First-principles data

| formula | space group | case | theory | result |
|---|---|---|---|---|
| TlCuF3 | I4/mcm | (100) surface, 8.9 Å film | PBEsol+DMFT | largest lasting moment of a d shell in the paramagnet 0.956 μB; largest instantaneous moment of a d shell 0.982 μB |
| orthorhombic Ni6Cu7Al | Amm2 | - | PBEsol+DMFT | largest lasting moment of a d shell in the paramagnet 0.269 μB; largest instantaneous moment of a d shell 1.018 μB |
| tetragonal Ti2CO | I4_1/amd | nitrogen-for-carbon substitution, substituted fraction x = 1/8 | PBEsol+DMFT | largest lasting moment of a d shell in the paramagnet 0.132 μB; largest instantaneous moment of a d shell 1.504 μB |
| orthorhombic PdPtS4 | Fdd2 | - | PBEsol+DMFT | largest lasting moment of a d shell in the paramagnet 0.128 μB; largest instantaneous moment of a d shell 0.867 μB; mass enhancement of the quasiparticles 1.104 |
| orthorhombic Sr4MoAlO8 | Cmmm | - | PBEsol+DMFT | largest lasting moment of a d shell in the paramagnet 0.846 μB; largest instantaneous moment of a d shell 1.635 μB |
| hexagonal Mn5FeGe3 | P6_3/mcm | - | PBEsol+DMFT | largest lasting moment of a d shell in the paramagnet 2.317 μB; largest instantaneous moment of a d shell 2.833 μB |
| tetragonal CrAl2 | I4_1/amd | (0 0 1) slab, t_film = 11.5 Å | PBEsol+DMFT | largest lasting moment of a d shell in the paramagnet 3.645 μB; largest instantaneous moment of a d shell 3.840 μB |
| monoclinic Pd4AuSn | C2/m | (1 0 0) slab, t_film = 8.4 Å | PBEsol+DMFT | largest lasting moment of a d shell in the paramagnet 0.014 μB; largest instantaneous moment of a d shell 0.652 μB; mass enhancement of the quasiparticles 1.031 |
| monoclinic V2FeS4 | C2/m | - | PBEsol+DMFT | largest lasting moment of a d shell in the paramagnet 2.733 μB; largest instantaneous moment of a d shell 2.929 μB |
| tetragonal RhIn4 | P4/mmm | - | PBEsol+DMFT | largest lasting moment of a d shell in the paramagnet 0.029 μB; largest instantaneous moment of a d shell 1.126 μB; mass enhancement of the quasiparticles 1.031 |
| tetragonal MnFeHfSi2 | I-4m2 | (1 0 0) slab, t_film = 7.4 Å | PBEsol+DMFT | largest lasting moment of a d shell in the paramagnet 2.947 μB; largest instantaneous moment of a d shell 3.212 μB |
| monoclinic VSnS2Se2 | Pm | - | PBEsol+DMFT | largest lasting moment of a d shell in the paramagnet 0.910 μB; largest instantaneous moment of a d shell 1.978 μB |
| L12 Fe3Ga | Pm-3m | - | PBEsol+DMFT | largest lasting moment of a d shell in the paramagnet 1.778 μB; largest instantaneous moment of a d shell 2.324 μB |
| hexagonal Co3Ni2Ag | P-6m2 | - | PBEsol+DMFT | largest lasting moment of a d shell in the paramagnet 0.845 μB; largest instantaneous moment of a d shell 1.629 μB; mass enhancement of the quasiparticles 2.275 |
| tetragonal CoPtNi2 | I-4m2 | (1 0 0) slab, t_film = 3.6 Å | PBEsol+DMFT | largest lasting moment of a d shell in the paramagnet 1.872 μB; largest instantaneous moment of a d shell 1.977 μB |
| tetragonal Co3Pt5 | P4/mmm | (1 1 0) slab, t_film = 3.8 Å | PBEsol+DMFT | largest lasting moment of a d shell in the paramagnet 1.799 μB; largest instantaneous moment of a d shell 1.991 μB; mass enhancement of the quasiparticles 5.594 |